DFT results

BaSrHgAs₂ [Cmc2₁, No. 36] / MS-B86bl / orientationally averaged effective hole mass (harmonic average): 0.197 m0